Computed values

Within r2SCAN + T-matrix and Boltzmann transport, Li at the Al position in alpha-aluminum(III) oxide (space group R-3c, no. 167) (q = -2, defect density 1×10²⁰ cm⁻³, without phonon-carrier scattering) (remark: this method missed its lab check on dopants that give free carriers) is found to have a mean inverse phonon lifetime at 2 THz from the defect mass difference alone of 0.037 ns⁻¹, a mean inverse phonon lifetime at 3 THz from the defect mass difference alone of 0.19 ns⁻¹, a mean inverse phonon lifetime at 4 THz from the defect mass difference alone of 0.59 ns⁻¹, a mean inverse phonon lifetime at 6 THz from the defect mass difference alone of 3.3 ns⁻¹, a mean inverse phonon lifetime at 8 THz from the defect mass difference alone of 14 ns⁻¹ and a mean inverse phonon lifetime at 12 THz from the defect mass difference alone of 22 ns⁻¹. Pt at a substitutional site in diamond (carbon) (q = +2, defect density 1×10²⁰ cm⁻³, without phonon-carrier scattering) was studied in HSE06 (partly with r2SCAN force constants) + T-matrix and Boltzmann transport (remark: the same calculation in r2SCAN missed its lab check on dopants that give free carriers; from a small supercell, whose images affect the defect strongly), where its mean inverse phonon lifetime at 4 THz from the defect mass difference alone equals 30 ns⁻¹, its mean inverse phonon lifetime at 6 THz from the defect mass difference alone equals 1600 ns⁻¹, its mean inverse phonon lifetime at 8 THz from the defect mass difference alone equals 230 ns⁻¹, its mean inverse phonon lifetime at 12 THz from the defect mass difference alone equals 76 ns⁻¹, its mean inverse phonon lifetime at 16 THz from the defect mass difference alone equals 55 ns⁻¹ and its mean inverse phonon lifetime at 24 THz from the defect mass difference alone equals 75 ns⁻¹.